{"formula": "V_O–H complex near the a-SiO2/a-InGaZnO4 interface, model 2", "case": "1.7 Å into the amorphous SiO2 from interface 1", "xc": "hybrid DFT (HSE06)", "remark": "one site in one model; shallow levels aren't counted; the passivant doesn't stay bonded at the defect; includes a wider rearrangement of the stack; its depth differs with its charge", "thermodynamically stable charge state with EF at the valence band maximum of amorphous InGaZnO4 [e]": 3, "thermodynamically stable charge state for EF at the a-InGaZnO4 CBM [e]": -1}
{"formula": "an O vacancy with added H near the interface of amorphous Al2O3 on amorphous InGaZnO4", "case": "1.4 Å into the amorphous Al2O3 from interface 2", "xc": "TASK", "remark": "one site in one model; shallow levels aren't counted; the passivant doesn't stay bonded at the defect; includes a wider rearrangement of the stack; its depth differs with its charge", "thermodynamically stable charge state with EF at the valence band maximum of amorphous InGaZnO4 [e]": 3, "thermodynamically stable charge state for EF at the a-InGaZnO4 CBM [e]": 1}